r²SCAN gives Pu2Ti2O5S2 (I4/mmm) a modulus of the sulfur nuclear quadrupole coupling e²Qq/h of 0.775 MHz and a highest S NQR frequency of 0.388 MHz.

r²SCAN+rVV10 predicts that C18H15AlCl3P (P-1, no. 2) has a barycentre of the filled part of the Cl 3p band referenced to the valence band edge E_v of -1.89 eV.